Computed values

An O atom (bonded to 1 In and 3 Zn; 3.93 Å from the defect) at an O vacancy (charge 0; the missing O was bonded to 2 In and 3 Zn; nearest metals Zn at 2.0 Å, In at 2.0 Å, Zn at 2.1 Å, In at 2.2 Å and Zn at 2.5 Å) in amorphous oxide of In and Zn in the atomic ratio 1:2 was studied in r²SCAN (remark: not checked against measurements; a learned potential made the glass; it may ionize in a larger cell; with the core hole its sign may differ), where its O 1s BE shift (initial state only) vs. mean O BE of the defect-free film equals 0.19 eV and its initial-state contribution to the O 1s binding energy shift, referenced to the same atom with no defect present equals -0.01 eV.
Within r²SCAN, an O atom (bonded to 1 In, 1 Ga and 1 Zn; 2.78 Å from the defect) at an O vacancy (charge +2; the missing O was bonded to 2 In, 1 Ga and 1 Zn; nearest metals Zn at 2.0 Å, In at 2.4 Å, Ga at 2.6 Å, In at 2.8 Å and Zn at 3.2 Å) in a-InGaZnO4 model prepared by cooling at 3 K/ps (remark: not checked against measurements; a learned potential made the glass; without the cell's charged background, about 0.2 eV higher per unit of positive charge; with the core hole its sign may differ) is found to have an O 1s BE shift (initial state only) vs. mean O BE of the defect-free film of -0.35 eV and an initial-state contribution to the O 1s binding energy shift, referenced to the same atom with no defect present of 0.07 eV.
An O atom (bonded to 2 Ga and 1 Zn; 3.12 Å from the defect) (the lower in shift of 2 such) at an O vacancy (charge +2; the missing O was bonded to 1 In and 2 Ga; nearest metals In at 2.2 Å, Ga at 3.0 Å, Ga at 3.0 Å, Zn at 3.1 Å and Ga at 3.4 Å) in a-In–Ga–Zn–O with cation ratio In:Ga:Zn = 1:1:2 was studied in r²SCAN (remark: not checked against measurements; a learned potential made the glass; without the cell's charged background, about 0.2 eV higher per unit of positive charge; with the core hole its sign may differ), where its O 1s BE shift (initial state only) vs. mean O BE of the defect-free film equals -0.37 eV and its initial-state contribution to the O 1s binding energy shift, referenced to the same atom with no defect present equals 0.09 eV.
Within r²SCAN, an O atom (bonded to 1 In, 1 Ga and 2 Zn; 3.85 Å from the defect) at interstitial H (charge -1; as a hydroxyl; nearest metals Zn at 2.4 Å, Zn at 2.4 Å, Zn at 2.6 Å, In at 2.9 Å and In at 3.0 Å) in a-In–Ga–Zn–O with cation ratio In:Ga:Zn = 2:1:2 (remark: not checked against measurements; a learned potential made the glass; it may ionize in a larger cell; metals trap two of the electrons, and in HSE06 such forms are almost never as stable as charge +1; includes a lasting rearrangement of the glass; without the cell's charged background, about 0.2 eV higher per unit of positive charge; with the core hole its sign may differ) is found to have an O 1s BE shift (initial state only) vs. mean O BE of the defect-free film of 0.22 eV and an initial-state contribution to the O 1s binding energy shift, referenced to the same atom with no defect present of 0.01 eV.